Simulation summary

1. N2 adsorbed on Mo(111): rev-vdW-DF2 change in zero-point energy upon adsorption 0.01 eV, q_ads (Bader) -1.65 e, ΔΦ (after minus before adsorption) at one adsorbate per 1.2 nm² 0.01 eV, highest-frequency harmonic mode of the adsorbate 792 cm^-1
2. monoclinic ZrO2 in P21/c, Al on Zr's site next to a vacancy of O, in its lowest form at each charge: HSE06 (remark: not checked against measurements) relaxation volume at charge +1, Fermi level at the top of the valence band -3.6 Å^3, ΔV_rel (q = +1, EF = EC) -4.2 Å^3, formation energy shift per percent of tensile biaxial (001) strain, q = +1, at EF = EV 168 meV/%, dE^f/dε under [100] uniaxial tension, charge state +1, EF = EV 43 meV/%
3. gas-phase reaction Ca(OiPr)2 → Ca(OH)(OiPr) + propene: ωB97M(2)//PBE0-D3(BJ) (remark: not checked against measurements) one-step activation enthalpy at 298 K 269.6 kJ mol⁻¹
4. dissociation of adsorbed SiH2Cl into adsorbed SiHCl and H on Ni(111): r2SCAN+rVV10//rev-vdW-DF2 (remark: not checked against measurements) energy change of the surface reaction, each species adsorbed on its own -0.04 eV
5. the 180° domain wall on (11-20) in wurtzite Al0.958La0.042N, the armchair inversion boundary, one random arrangement of 240 sites: r2SCAN on r2SCAN+rVV10 geometries (remark: not checked against measurements) domain wall formation energy per unit area 255 mJ/m², mean energy barrier for one-step propagation of a planar domain wall 284 mJ/m²
6. gaseous WO2(NH2)⁺, singlet, cation of: amidodioxotungsten: ωB97X-D3(BJ) q_Hirshfeld(W) 1.25 e, Hirshfeld charge q(O) per atom -0.21 e, Hirshfeld partial charge on the amido ligand 0.18 e
7. the gas-phase dissociative electron attachment e⁻ + ZrCl3(OSiH3) → ZrCl3 + SiH3O⁻: ωB97M-V//ωB97X-D3(BJ) (remark: not checked against measurements) thermochemical threshold at 0 K 2.48 eV
8. reaction Ru(tmm)(CO)3* → Ru(tmm)(CO)2* + CO* on Ru(10-15), tmm: trimethylenemethane: RPBE//rev-vdW-DF2 (remark: an earlier saddle may be higher; it probably has a faster way to split; the saddle is mainly another motion than the bond's breaking) transition-state energy relative to the adsorbed reactant 0.27 eV, Ea,app (from the gas-phase reactant) -1.97 eV
9. decomposition of adsorbed SiIOC(CH3)(CHC(CH3)(O)) to adsorbed acetylacetonate and adsorbed SiI on the silicon-terminated (111) surface of CoSi2, acac: acetylacetonate: optB88-vdW//rev-vdW-DF2 (remark: not checked against measurements) energy change of the surface reaction, each species adsorbed on its own 0.45 eV
10. amorphous In-Ga-Zn oxide (In:Ga:Zn = 2:1:2), O atom (bonded to 2 In, 1 Ga and 1 Zn at 1.87 to 2.22 Å), defect-free, quenched sample 2: r²SCAN (remark: such values missed their lab check; a learned potential made the glass) ¹⁷O NMR quadrupolar coupling parameter C_Q -1.89 MHz, EFG asymmetry parameter η 0.74
11. polar orthorhombic (Pca21) ZrO2 with Ca on 3.12% of the cation sites and compensating vacancies on 1.56% of the O sites, (001) film at -1% biaxial strain, one quasi-random Zr31CaO63 cell, uniform polarization reversal through the tetragonal structure: r2SCAN+rVV10 (remark: not checked against measurements) energy barrier for polarization reversal 33.8 meV per formula unit, E_reversed − E_initial (dopants fixed in place) 16.2 meV per formula unit, Psp (half the switching charge along c) 51.6 μC cm⁻²
12. InP(100)-(2×2), ending in P dimers with one H each, surface In atom (bonded to 4 P; 1.6 Å below the surface's top heavy atom; one of 8 alike): r2SCAN on r2SCAN+rVV10 geometries Bader effective charge of indium in the ground state 0.89 e, Bader atomic charge q(In) in the core-hole final state, hole charge counted 1.00 e
13. hydroxylated wz-ZnO(0001) with 5.6 bridging OH per nm², reaction O-H* + ZnEt2 → O-ZnEt* + C2H6 (first ligand exchange), 1.08 nm² slab cell: RPBE//r2SCAN+rVV10 (remark: not checked against measurements; other bonds change too; the polar slab has an unscreened field) overall reaction energy, from separated reactants to separated products -1.10 eV, desorption energy of the gas-phase product -0.33 eV
14. the aqueous oxidation of the Ge-Ge bond of Ge(GeH3)(OH)2-GeH3 (a cluster model of germanium) by peracetic acid with HF, 3 further explicit waters, etchant at 1 mol/L, its parts already together, multistep oxidation: LC-ωPBE-D3(BJ)/SMD//B3LYP-D4 (remark: this method missed its lab check; the change with temperature is unreliable; B3LYP-D4 and ωB97M-V disagree, so the saddle may be misplaced; ωB97M-V's barriers for Ge and SiGe are far above those from measured etch rates) decadic logarithm of the Eyring–Polanyi rate per bond in s⁻¹ at 80 °C with the pre-formed etchant complex at 1 mol dm⁻³ -6.1
15. gas-phase reaction SnMe3(nBu) → SnMe3 + nBu: a collision-limit estimate on r2SCAN-D4//PBE0-D3(BJ) (remark: not checked against measurements) log10 of the upper-bound first-order rate constant (s⁻¹) in the high-pressure limit at 200 °C -7.5, log10 of the upper-bound first-order rate constant (s⁻¹) in the high-pressure limit at 300 °C -2.7, log10 of the upper-bound first-order rate constant (s⁻¹) in the high-pressure limit at 400 °C 0.6
16. gaseous Rh(Me-amd)2⁻, singlet, anion of: bis(N,N'-dimethylacetamidinato)rhodium: ωB97X-D3(BJ) center–ligand internuclear distance R(Rh–N) 2.109 Å, narrowest N–Rh–N angle 62 deg, largest nitrogen–rhodium–nitrogen bond angle 180 deg